2H-MoSe<sub>2</sub> (P6<sub>3</sub>/mmc), Li substitutional on Mo by r2SCAN+rVV10 with HSE06 band edges (remark: such peaks were too low in GaN) -> emission peak if radiative (hole capture at charge -2) 0.85 eV
HfO2 (Pca21), Zr on Hf's site next to interstitial O, charge -1, spin 1/2, about C1 symmetry, nucleus: Zr with 8 O at 2.05 to 2.32 Å, part of the defect, 4.3 Å from the atom with the most spin by PBEsol on HSE06 geometries (remark: this charge is never the stable one; the electron may be partly the host's own; the isotropic part lacks core polarization) -> axial ⁹¹Zr hyperfine coupling b (A∥ = a + 2b) -5.11 MHz